Simulation summary

With r²SCAN ΔSCF on r²SCAN+rVV10 geometries, we obtain for a Si atom (in H4Si2; bonded to 2 H and Si, and to N of the surface; one of 2 alike) of reacted Si2H6 (split into H4Si2 (on N) and 2 × H (on Al)) on bare, unpassivated (10-10) AlN (coverage 1.08 per nm²) (remark: not checked against measurements; other products may be lower) a Si 2p3/2 binding energy shift relative to Si bonded to 3 H and Si in gas-phase Si₂H₆ of -0.41 eV, an initial-state contribution to the Si 2p3/2 core-level shift relative to Si bonded to 3 H and Si in gas-phase Si₂H₆ of 1.27 eV and a relaxation contribution to the Si 2p3/2 chemical shift, referenced to silicon bonded to 3 H and one Si in the free Si₂H₆ molecule of -1.68 eV.
With HSE06 ΔSCF on r²SCAN+rVV10 geometries, we obtain for a Si atom (bonded to 3 H and N) of intact adsorbed SiH3(NiPr2) on F-terminated m-HfO₂(-111) (18.3 F nm⁻²) (coverage 0.76 per nm²) (remark: not checked against measurements; the surface is metastable, as it has a lower form; a bond of the surface opens) a shift in Si 2p3/2 binding energy from that of Si bonded to 3 H and N in SiH₃(NiPr₂) vapor of 0.48 eV.